| compound | symmetry | functional | remark | LO phonon frequency at Γ [cm^-1] | experiment |
|---|---|---|---|---|---|
| brucite MDH | - | r2SCAN+D4 | the highest of several in any direction | 3857 | - |
| rutile tin(IV) oxide | - | LDA | the highest of several in any direction | 733 | - |
| trippkeite copper(II) metaarsenite | - | PBE+D3 | the highest of several in any direction | 725 | - |
| titanium(III) nitride (TiN) | - | OFR2 | the same as its TO mode, since it is a metal in this method | 532 | - |
| zinc monoxide (ZnO) | - | revPBE+D3 | the highest of several in any direction | 538 | zone-centre LO phonon 588 cm⁻¹ (wurtzite, 298 K, E1, Raman) |
| monoclinic zinc tungsten oxide (ZnWO4) | P2/c, #13 | HSEsol | the highest of several in any direction | 937 | - |
| tetragonal sodium tetrathiophosphate | - | r2SCAN+D4 | the highest of several in any direction | 564 | - |
| rock salt europium monoselenide | Fm-3m, #225 | PBE | the same as its TO mode, since it is a metal in this method | 133 | zone-centre LO phonon 189 cm⁻¹ (cubic, 2 K, IR measurement) |
| monoclinic potassium lead chloride (KPb2Cl5) | P21/c, #14 | HSE06 | it relaxed far from the starting structure; the highest of several in any direction | 227 | - |
| chalcopyrite zinc germanium diphosphide | I-42d, #122 | PBE+D3 | the highest of several in any direction | 398 | - |
| double perovskite barium magnesium tungstate | - | PBE+D3 | the highest of several | 692 | - |
| olivine-type lithium nickel phosphate | - | BLYP | the highest of several in any direction | 1088 | - |